[r2SCAN+rVV10] 180° polarization domain wall on the (010) plane of orthorhombic ZrO₂ (space group No. 29, Pca2_1), with the tetragonal pattern reversed and the polar layers in register, which is locally Pbca, strained across the polar axis by +3% along a and 0% along b (remark: not checked against measurements): domain-wall energy = 18.7 mJ/m², domain-wall migration barrier for a one-step move of the whole wall, oxygen crossing the cation plane = 185.7 mJ/m², field that removes the barrier for the whole wall to move at 0 K (with oxygen crossing the cation plane) = 11 MV/cm, change in polarization across the wall, with oxygen crossing the cation plane = 140.1 μC/cm², expansion perpendicular to the domain wall = -6 pm
[r2SCAN meta-GGA] 180° polarization domain wall on the (110) plane of orthorhombic HfO₂ (space group No. 29, Pca2_1), with the tetragonal pattern reversed and the polar layers in register (remark: not checked against measurements): domain-wall energy = 184.7 mJ/m², domain-wall migration barrier for a one-step shift of the whole wall, with O staying in its cation tetrahedron = 616.2 mJ/m², polarization change across the domain wall, O staying in its cation tetrahedron = 104.2 μC/cm²
[r2SCAN meta-GGA] 180° polarization domain wall on the (010) plane of orthorhombic Hf₀.₅Zr₀.₅O₂ (space group No. 29, Pca2_1), with the tetragonal pattern reversed and the polar layers shifted by half a cell, cations ordered in planes that alternate along c, at -1% biaxial strain across the polar axis (remark: not checked against measurements): domain-wall energy = 355.1 mJ/m², polarization change across the domain wall, O staying in its cation tetrahedron = 110.7 μC/cm²